Computed values

| compound | space group | case | theory | remark | result |
|---|---|---|---|---|---|
| titanite-type CaAlSiO₄F | - | Ti(Al) | HSE06 hybrid DFT | - | (+/0) level relative to the valence band maximum 3.28 eV; (+/0) level's depth below the conduction band minimum 3.99 eV; (0/-) level relative to the valence band maximum 5.89 eV; (0/-) level's depth below the conduction band minimum 1.38 eV; (-/3-) level relative to the valence band maximum 7.26 eV; (-/3-) level's depth below the conduction band minimum 0.00 eV |
| Sr2NbN3 | C2/c | Ti on Nb's site | HSE06 hybrid DFT | - | (3+/2+) level relative to the valence band maximum 0.50 eV; (3+/2+) level's depth below the conduction band minimum 2.86 eV |
| huanzalaite (magnesium tungsten oxide) | - | V(W) | r2SCAN with HSE06 band edges | further charges may be stable | (+/-) level relative to the valence band maximum 1.82 eV; (+/-) level's depth below the conduction band minimum 3.03 eV; (-/2-) level relative to the valence band maximum 2.78 eV; (-/2-) level's depth below the conduction band minimum 2.07 eV; (2-/3-) level relative to the valence band maximum 3.67 eV; (2-/3-) level's depth below the conduction band minimum 1.18 eV |
| rhombohedral SrCaTeSe | R3m | Dy(Ca) | HSE06 hybrid DFT | 4f levels left out | (+/0) level relative to the valence band maximum 2.37 eV; (+/0) level's depth below the conduction band minimum 0.04 eV |